Calculated properties

YNi2 (space group Fd-3m), (111) surface, ending in half a plane of Ni over Y by r²SCAN → surface relaxation Δz of the outer Ni atoms (relative to the slab center, outward positive) -0.27 Å
Ca0.5Sr0.5Ni4O8 (space group R-3m, #166), substitutionally disordered alloy by r²SCAN+U → mean absolute spin magnetic moment within Ni atomic spheres 0.43 μB
Mo2C (space group Pbcn), dilute Pd solute by r²SCAN (remark: it replaces Mo; with a chemical potential of -0.08 eV for the replaced atom) → solution energy E_sol (elemental solute reference) 1.40 eV
Ca3Al2P4 (space group C2/c, #15), Al-on-P antisite defect (AlP), 8f lattice site located at 0.11, 0.33, 0.48 by DD-RSH-CAM (remark: further charges may be stable) → trap level Et − Ev (4+/3+) 0.30 eV, trap depth Ec − Et (4+/3+) 1.82 eV, trap level Et − Ev (3+/2+) 0.54 eV, trap depth Ec − Et (3+/2+) 1.58 eV, trap level Et − Ev (2+/+) 0.59 eV, trap depth Ec − Et (2+/+) 1.54 eV
hexagonal Al4SiC4, C-on-Si antisite defect (CSi), at the allowed chemical potentials that minimize its formation energy by r²SCAN with HSE06 band edges → midgap formation energy 4.36 eV
kiddcreekite Cu6SnWS8, Co on the Sn site (CoSn) by HSE06 → trap level Et − Ev (0/-) 0.49 eV, trap depth Ec − Et (0/-) 1.11 eV, trap level Et − Ev (-/2-) 0.96 eV, trap depth Ec − Et (-/2-) 0.64 eV
GaP, Ni on the Ga site (NiGa) by HSE06 → spectral width of the emission at T = 300 K (h⁺ capture, initial q = -2) 0.22 eV
michenerite (BiPdTe), (110)-oriented surface, outermost layer half a plane of Te, subsurface BiPd2Te by r²SCAN+rVV10 → mean in-plane tensile surface stress 1.0 N/m
Rh2O3(II)-type In2O3, vanadium on the In site by r²SCAN with HSE06 band edges (remark: further charges may be stable) → spectral width of the emission at T = 300 K (h⁺ capture, initial q = +1) 0.54 eV
SrCo(CO3)2 (space group P-1, #2), (011)-oriented surface, outermost layer O, subsurface O and C by r²SCAN+U → unoccupied surface-state position below the conduction band edge 0.14 eV, mean in-plane tensile surface stress 1.3 N/m
Ti2Co6B (space group Fm-3m, #225), (100)-oriented surface, outermost layer Co, subsurface 2 Ti by r²SCAN → work function φ 4.80 eV
β-Ga2O3, vacancy-mediated Cl diffusion on the O sublattice, charge state +1 by HSE06 (remark: this method missed its lab check) → energy barrier to migration along [0 1 0] 3.94 eV